perovskite ZrBaS3 (space group #62) (-4.5% equibiaxial strain in (010), other strain components zero) was studied in DFT (PBE), where its mean nearest-neighbour distance equals 2.600 Å, its shortest Ba–neighbor distance in the first coordination shell equals 3.038 Å and its maximum distance from Ba to its first-shell neighbors equals 3.458 Å. Sn2Pd2Mg (space group #129) (lattice fixed to that of EuPd2Sn2) was studied in DFT (PBEsol), where its mean nearest-neighbour distance equals 2.664 Å and its average nearest-neighbor distance at the 16-coordinate Mg site equals 3.491 Å. gamma-Si3N4 (space group Fd-3m) (+1.5% biaxial strain in the (001) plane, other dimensions held) was studied in r2SCAN meta-GGA, where its mean nearest-neighbour distance equals 1.818 Å, its shortest Si–neighbor distance in the first coordination shell equals 1.793 Å and its maximum distance from Si to its first-shell neighbors equals 1.902 Å. MnFe4Pt2Pd3 (space group Pm) (on the lattice of MnFe4Pt2Ni3) was studied in DFT (PBE), where its mean nearest-neighbour distance equals 2.576 Å and its average nearest-neighbor distance at the 12-coordinate Pd site equals 2.614 Å. Within r2SCAN meta-GGA, Ti2V2Si3Pd (space group #47) (lattice fixed to that of Ti2V2Si3Ge) is found to have a mean nearest-neighbour distance of 2.509 Å and an average nearest-neighbor distance at the 12-coordinate Pd site of 2.774 Å. Within DFT (PBEsol), Ga2YLaO6 (space group #121) (lattice fixed to that of LaYAl2O6) is found to have a mean nearest-neighbour distance of 1.990 Å and an average nearest-neighbor distance at the 6-coordinate Ga site of 1.908 Å. InSb3S6 (space group #160) (sheared by +2.25% between the [11-20] and [1-100] axes) was studied in PBE+D3(BJ), where its mean nearest-neighbour distance equals 2.651 Å, its shortest Sb–neighbor distance in the first coordination shell equals 2.621 Å and its maximum distance from Sb to its first-shell neighbors equals 2.877 Å. Zn2Cd4S3Se3 (space group #156) (sheared by +3% between the [11-20] and [0001] axes) was studied in DFT (PBEsol), where its mean nearest-neighbour distance equals 2.481 Å, its shortest Cd–neighbor distance in the first coordination shell equals 2.510 Å and its maximum distance from Cd to its first-shell neighbors equals 2.637 Å. Within DFT (PBEsol), InScN2 (space group P-4m2) (+1% biaxial strain in the (001) plane, other dimensions held) is found to have a mean nearest-neighbour distance of 2.124 Å, a shortest In–neighbor distance in the first coordination shell of 2.182 Å and a maximum distance from In to its first-shell neighbors of 2.182 Å. HfNbSiO6 (space group Imm2) (on the lattice of HfNbTiO6) was studied in DFT (PBE), where its mean nearest-neighbour distance equals 2.001 Å and its average nearest-neighbor distance at the 8-coordinate Si site equals 2.132 Å. Within DFT (PBEsol), GaRbH4 (space group #119) (sheared by +1.5% between the [001] and [110] axes) is found to have a mean nearest-neighbour distance of 1.832 Å, a shortest H–neighbor distance in the first coordination shell of 1.629 Å and a maximum distance from H to its first-shell neighbors of 1.629 Å. A two-dimensional structure of Zr2TiS6 (uniaxially strained in-plane by +2.4%, normal to a shortest lattice vector, remaining dimensions unchanged) was studied in DFT (PBEsol), where its mean nearest-neighbour distance equals 2.483 Å, its thickness d from the bottommost to the topmost atom equals 2.914 Å, its shortest S–neighbor distance in the first coordination shell equals 2.434 Å and its maximum distance from S to its first-shell neighbors equals 2.589 Å. W3Ta2N5 (space group #187) (+2.4% equibiaxial strain in (0001), other strain components zero) was studied in DFT (PBE), where its mean nearest-neighbour distance equals 2.236 Å, its shortest Ta–neighbor distance in the first coordination shell equals 2.249 Å and its maximum distance from Ta to its first-shell neighbors equals 2.259 Å. Zr2HfO6 (space group #5) (lattice fixed to that of HfTi2O6) was studied in DFT (PBEsol), where its mean nearest-neighbour distance equals 1.944 Å and its average nearest-neighbor distance at the 4-coordinate Zr site equals 1.955 Å. Within DFT (PBE), AlBi2ScO6 (space group #146) (+3% equibiaxial strain in (0001), other strain components zero) is found to have a mean nearest-neighbour distance of 2.050 Å, a shortest O–neighbor distance in the first coordination shell of 1.940 Å and a maximum distance from O to its first-shell neighbors of 2.063 Å. In6AlSb7 (space group Cm) (on the lattice of Ga6AlSb7) was studied in DFT (PBE), where its mean nearest-neighbour distance equals 2.672 Å and its average nearest-neighbor distance at the 4-coordinate In site equals 2.715 Å. ordered Si0.5Ge2.5N4 (space group #6) ([001] axis strained by +1.5%, remaining dimensions unchanged) was studied in DFT (PBEsol), where its mean nearest-neighbour distance equals 1.815 Å, its shortest Ge–neighbor distance in the first coordination shell equals 1.828 Å and its maximum distance from Ge to its first-shell neighbors equals 1.887 Å. Pt3Ru3La2B4 (space group #191) (-3% equibiaxial strain in (10-10), other strain components zero) was studied in DFT (PBEsol), where its mean nearest-neighbour distance equals 2.247 Å, its shortest La–neighbor distance in the first coordination shell equals 2.766 Å and its maximum distance from La to its first-shell neighbors equals 3.306 Å. YIn3 (space group Pm-3m) (on the lattice of YTl3) was studied in r2SCAN meta-GGA, where its mean nearest-neighbour distance equals 3.347 Å and its average nearest-neighbor distance at the 12-coordinate In site equals 3.347 Å. Within DFT-LDA, Al2Cu3Ag3 (space group #6) (lattice fixed to that of Ag3Cu3Sn2) is found to have a mean nearest-neighbour distance of 2.669 Å and an average nearest-neighbor distance at the 12-coordinate Al site of 2.797 Å. Within DFT (PBEsol), 3R-InCuO2 (+1% equibiaxial strain in (10-10), other strain components zero) is found to have a mean nearest-neighbour distance of 1.928 Å, a shortest O–neighbor distance in the first coordination shell of 1.840 Å and a maximum distance from O to its first-shell neighbors of 1.840 Å. Within DFT (PBEsol), ordered ScIn0.5Al0.5O3 (space group #187) (lattice fixed to that of Sc2GaAlO6) is found to have a mean nearest-neighbour distance of 1.939 Å and an average nearest-neighbor distance at the 5-coordinate In site of 1.978 Å. Within DFT (PBEsol), a two-dimensional structure of WSe2 is found to have a mean nearest-neighbour distance of 2.525 Å, a thickness d from the bottommost to the topmost atom of 3.351 Å, a unit-cell parameter a of 3.272 Å and an average nearest-neighbor distance at the 6-coordinate W site of 2.525 Å. IrRuO4 (space group #14) (-4.5% equibiaxial strain in (001), other strain components zero) was studied in r2SCAN meta-GGA, where its mean nearest-neighbour distance equals 1.925 Å, its shortest O–neighbor distance in the first coordination shell equals 1.919 Å and its maximum distance from O to its first-shell neighbors equals 1.956 Å.